When intermetallic LaPdIn₂ (Cmcm, #63) (after r2SCAN structural relaxation, unit cell with a < c < b) is calculated with r²SCAN + Boltzmann transport with a constant mean free path (remark: this method missed its lab check), the apparent carrier density 1/(e·abs(⟨R_H⟩)) at 295 K is 3.96 ×10²² cm⁻³ and the μ_H/λ at 295 K (mean free path λ in nm) is 0.889 cm² V⁻¹ s⁻¹.

We ran r²SCAN+rVV10//rev-vdW-DF2 on SiH₂Br(ads) → SiHBr(ads) + H(ads) on Si-terminated NbSi₂(101̄2) (remark: the same calculation in rev-vdW-DF2 missed its lab check; further bonds break past the saddle) and found that its activation energy (E_a) relative to the adsorbed reactant state is 0.04 eV.